Compound & Symmetry & Case & lab value & Method & Remark & Result \\
\hline
TiCoNiAl & P4mm, tetragonal & W$_{Ti}$ defect, with 12.5% tungsten & - & GGA-PBE & doubtful & lattice constant c 6.313 Å \\
CsLi$_3$S$_2$ & P$\bar{3}$m1, trigonal & - & - & r²SCAN & doubtful & lattice constant c 6.362 Å \\
In$_3$P$_2$As & P3m1, trigonal & Zn$_{In}$ defect (next to 3 As and 1 P), 1 out of 12 & - & GGA-PBE & doubtful & lattice constant c 10.40 Å; change in volume per atom -2.126 % \\
MgZnTe$_2$ & P3m1, trigonal & As$_{Te}$ defect (site 5 of 6), with 16.7% arsenic & - & GGA-PBEsol & doubtful & lattice constant c 21.94 Å \\
fully lithiated graphite (LiC$_6$) & - & at a (0001) biaxial strain of -3% & unstrained LiC6 (first-stage graphite intercalate, P6/mmm): c = 3.706 Å & GGA-PBEsol & doubtful & lattice constant c 3.680 Å \\
AgO4I & I-42m & S substituting for I, 1 in 4 & - & r²SCAN+D3(BJ) & doubtful & lattice constant c 6.877 Å \\
geikielite (magnesium titanate) & R$\bar{3}$, rhombohedral & - & a = 5.054, c = 13.898 Å (geikielite, ilmenite type, 299 K, X-ray diffraction) & GGA-PBE & doubtful & lattice constant c 14.03 Å \\
GeSb$_2$Se$_2$Te$_2$ & R3m, rhombohedral & Cl$_{Se}$ defect (6-fold site), 1 out of 8 & - & r²SCAN+rVV10 & doubtful & lattice constant c 40.51 Å \\
Pb$_2$HfSnO$_6$ & P4mm, tetragonal & - & - & r²SCAN & doubtful & lattice constant c 4.157 Å \\
PbTiO$_3$ (lead titanate) & R3m, rhombohedral & - & - & GGA-PBEsol & doubtful & lattice constant c 6.897 Å \\
MoSSe & P$\bar{3}$m1, trigonal & Sb$_{Se}$ defect, 1 out of 8 & - & PBE+D3(BJ) & doubtful & lattice constant c 12.42 Å \\
CaSeO$_4$ (calcium selenate) & I4$_1$/a, tetragonal & In$_{Ca}$ defect, 1 out of 4 & - & GGA-PBEsol & - & lattice constant c 11.62 Å; mean distance from the doped site to its 8 nearest neighbours 2.364 Å; change in volume per atom -0.983 % \\